compound, symmetry, case, method, frequency at 50% cumulative lattice thermal conductivity [cm-1], frequency at 90% cumulative lattice thermal conductivity [cm-1]
EuFeTeO6, P-31c, at 600 K, r2SCAN+U, 65, 282